HSE06 + Boltzmann transport with a constant mean free path gives BaIrIn4 (space group Pmma) (r2SCAN structure, axes b < c < a) (remark: the same calculation in r2SCAN missed its lab check) an apparent charge-carrier density from the modulus of the mean Hall constant at 295 K of 0.591 ×10²² cm⁻³ and a ratio of Hall mobility to mean free path (in nm) at 295 K of 3.78 cm²/(V s).

HSE06 + Boltzmann transport with a constant mean free path predicts that orthorhombic LuPtSi (space group Pnma) (geometry optimized at the r²SCAN level, axis convention b < a < c) (remark: the same calculation in r2SCAN missed its lab check; so anisotropic that a polycrystal's value can lie far from the mean) has an apparent charge-carrier density from the modulus of the mean Hall constant at 295 K of 2.13 ×10²² cm⁻³ and a ratio of Hall mobility to mean free path (in nm) at 295 K of 1.69 cm²/(V s).

r2SCAN + Boltzmann transport with a constant mean free path gives B2 YIn (r2SCAN lattice parameters and atomic positions) (remark: this method missed its lab check) an apparent charge-carrier density from the modulus of the mean Hall constant at 295 K of 1.02 ×10²² cm⁻³ and a ratio of Hall mobility to mean free path (in nm) at 295 K of 2.73 cm²/(V s).

PBEsol + Boltzmann transport with a constant mean free path predicts that pyrite-type rhodium diselenide (r2SCAN lattice parameters and atomic positions) (remark: the same calculation in r2SCAN missed its lab check) has an apparent charge-carrier density from the modulus of the mean Hall constant at 295 K of 2.88 ×10²² cm⁻³ and a ratio of Hall mobility to mean free path (in nm) at 295 K of 1.77 cm²/(V s).

r2SCAN + spin-orbit coupling + Boltzmann transport with a constant mean free path predicts that trigonal La2PI2 (space group P-3m1) (r2SCAN lattice parameters and atomic positions) (remark: the same calculation in r2SCAN missed its lab check; without dispersion, so weakly bound layers or chains may lie too far apart; so anisotropic that a polycrystal's value can lie far from the mean; numerically unsure, as it hardly conducts in one direction) has an apparent charge-carrier density from the modulus of the mean Hall constant at 295 K of 0.890 ×10²² cm⁻³.

LAK + Boltzmann transport with a constant mean free path gives tetragonal Ca5Hg3 (space group I4/mcm) (r2SCAN lattice parameters and atomic positions) (remark: the same calculation in r2SCAN missed its lab check) an apparent charge-carrier density from the modulus of the mean Hall constant at 295 K of 3.68 ×10²² cm⁻³ and a ratio of Hall mobility to mean free path (in nm) at 295 K of 0.805 cm²/(V s).

LAK + Boltzmann transport with a constant mean free path predicts that ZrNiBi (space group F-43m) (r2SCAN structure) (remark: the same calculation in r2SCAN missed its lab check) has an apparent charge-carrier density from the modulus of the mean Hall constant at 295 K of 2.55 ×10²² cm⁻³ and a ratio of Hall mobility to mean free path (in nm) at 295 K of 1.90 cm²/(V s).

r2SCAN + Boltzmann transport with a constant mean free path predicts that ZrSi2-type LuGe2 (at the r2SCAN equilibrium geometry, lattice constants ordered c < a < b) (remark: this method missed its lab check; so anisotropic that a polycrystal's value can lie far from the mean) has an apparent charge-carrier density from the modulus of the mean Hall constant at 295 K of 2.13 ×10²² cm⁻³ and a ratio of Hall mobility to mean free path (in nm) at 295 K of 2.27 cm²/(V s).